DFT results

GdHf2Ge2 (I4/mmm); LDA (VWN); density of states N(E) averaged over approximately EF ± 0.2 eV 0.941 states/eV per atom; spin polarization around the Fermi energy -7.25 %; maximum spin magnetic moment on a single atom 6.915 μ_B